First-principles data

| Formula | Space group | Method | Remark | Result |
|---|---|---|---|---|
| monoclinic Ti3SiO8 | #14 | r2SCAN+U | - | crystal density 4.25 g/cm^3 |
| monoclinic V3InO8 | #5 | r2SCAN+U | - | maximum altermagnetic spin splitting 0.17 eV; average altermagnetic spin splitting 0.041 eV; stabilization energy of the best altermagnetic state over the best non-altermagnetic state 0.0 meV per magnetic atom |
| monoclinic AlSbF8 | #15 | HSE | - | calculated minimum direct energy gap 7.29 eV; calculated fundamental gap including spin–orbit effects 7.15 eV |
| monoclinic TiFeBa3N4 | #13 | r²SCAN | - | max. atomic moment 2.63 μB; magnetic polarization J 0.00 T; energy of the lowest non-ferromagnetic order relative to the ferromagnetic state -269 meV per magnetic atom |
| tetragonal Co2La2GeSi | #99 | r²SCAN | - | max. atomic moment 1.10 μB; magnetic polarization J 0.00 T; abs(P(E_F)) 0.00 %; energy of the lowest non-ferromagnetic order relative to the ferromagnetic state -20 meV per magnetic atom |
| CaIn4S5 | Imm2 | r2SCAN+rVV10 | - | E_f -0.96 eV/atom |
| triclinic Mo2Cu2S5 | #2 | r2SCAN+rVV10 | - | E_f -0.71 eV/atom |
| cubic Be2Co4Mo3W3C2 | #216 | GGA-PBEsol | - | G-modulus 160 GPa; tensile modulus 409 GPa |
| orthorhombic V2O3 | #73 | r2SCAN+U | not an altermagnet, but too close in energy to one to be ranked | current spin polarization P (maximized over direction) 0.00 %; maximum altermagnetic spin splitting 0.00 eV; average altermagnetic spin splitting 0.000 eV |
| (10-10)-oriented hexagonal Mn3Ge surface | #194 | r²SCAN | - | workfunction 4.53 eV |
| triclinic FeMnF6 | #2 | r2SCAN+U | not an altermagnet | current spin polarization P (maximized over direction) 0.00 %; maximum altermagnetic spin splitting 0.00 eV; average altermagnetic spin splitting 0.000 eV |
| SnSiF | P2/c | r2SCAN+rVV10 | - | E_f -1.33 eV/atom |
| monoclinic Be2ZnSi3N6 | #5 | r²SCAN | - | mean atomic volume 8.9 A^3/atom |
| orthorhombic Cr4Si3 | #63 | r²SCAN | - | E_f -0.01 eV/atom |
| trigonal ordered Sr0.4Ca0.6O | #164 | r²SCAN | - | crystal density 4.13 g/cm^3; decomposition energy ΔE_d (compound minus competing phases) 27 meV/atom; cohesive energy (E_coh) 5.50 eV/atom |
| monoclinic AlMn3Ti2 | #12 | r²SCAN | - | E_f -0.20 eV/atom |
| PbMg2O4 | R3m | r²SCAN | - | mean atomic volume 12.0 A^3/atom |
| trigonal CrGaMnCoN4 | #156 | r²SCAN | - | magnetic moment 0.00 Bohr magnetons per atom |
| orthorhombic Be3MgO4 | #29 | HSE | - | E_f -2.80 eV/atom |
| (001)-oriented triclinic TiMnCa2Sr2Ge2O12 surface | #1 | r²SCAN | may be polar | surface energy 1.29 J/m² |
| tetragonal AlYAs2 | #140 | r2SCAN+rVV10 | - | magnetic moment 0.00 Bohr magnetons per atom |
| VRu8Si7 | Pm-3m | r²SCAN | - | G-modulus 110 GPa; tensile modulus 292 GPa |
| (10-12)-oriented trigonal AlMnCa2Si2 surface | #164 | r²SCAN | - | surface energy 0.67 J/m² |
| orthorhombic GaTl3Co4Lu4 | #25 | GGA-PBEsol | the magnetic order is undecided | magnetic moment 0.00 Bohr magnetons per atom |
| orthorhombic Cu2Y2O5 | #33 | r2SCAN+U | the magnetic order is undecided | magnetic moment 0.00 Bohr magnetons per atom |
| Ga4O5 | P21 | r²SCAN | - | E_f -1.91 eV/atom |
| monoclinic ordered AlTe0.5S2.5 | #12 | r2SCAN+rVV10 | - | crystal density 3.30 g/cm^3; decomposition energy ΔE_d (compound minus competing phases) 24 meV/atom; cohesive energy (E_coh) 3.94 eV/atom |
| orthorhombic GaIn2Hf3 | #57 | r²SCAN | - | mean atomic volume 20.7 A^3/atom |
| tetragonal ZrSc2CoO6 | #139 | r2SCAN+U | - | max. atomic moment 2.56 μB; magnetic polarization J 0.00 T; energy of the lowest non-ferromagnetic order relative to the ferromagnetic state -72 meV per magnetic atom |
| cubic Cm2Zr2O7 | #227 | GGA-PBEsol | - | Hubbard-I f-to-conduction-band excitation energy 5.6 eV |
| orthorhombic BiNi2Fe | #51 | r2SCAN+rVV10 | - | crystal density 9.43 g/cm^3; decomposition energy ΔE_d (compound minus competing phases) 49 meV/atom; cohesive energy (E_coh) 4.37 eV/atom; total density of states (TDOS) at E_F 0.54 per eV per atom |
| monoclinic Co6TiLa12 | #8 | r²SCAN | - | crystal density 6.55 g/cm^3; decomposition energy ΔE_d (compound minus competing phases) 154 meV/atom; cohesive energy (E_coh) 4.16 eV/atom; total density of states (TDOS) at E_F 0.84 per eV per atom |